Formula  Symmetry  Case  Method  Density of states within about 0.4 eV of the Fermi level [states/eV per atom]
ordered Zr$_{0.5}$Ti$_{0.5}$Cu  #8  Ag on the Ti site (6-fold site), doped with 16.7% silver  DFT (PBEsol)  0.992